Calculated properties

compound & case & theory & remark & vibrational frequency of H in the fixed host (lowest of three modes) [cm⁻¹] & vibrational frequency of H in the fixed host (middle of three modes) [cm⁻¹] & vibrational frequency of H in the fixed host (highest of three modes) [cm⁻¹] \\
\hline
an extra H atom in amorphous Ti42C17N41 & in one cell, at the most stable site, with nearby atoms C 1.10, N 2.11, N 2.48 Å away & r2SCAN & a learned potential made the glass & 744 & 1177 & 2829 \\